amorphous InGaZnO4 of low density (4.75 g/cm³), In atom (bonded to 4 O at 2.02 to 2.09 Å), defect-free, quenched sample 8 by DFT (r2SCAN) (remark: such values missed their lab check, which had only other elements; a learned potential made the glass) → quadrupole coupling C_Q of ¹¹⁵In -218 MHz, field-gradient asymmetry η 0.65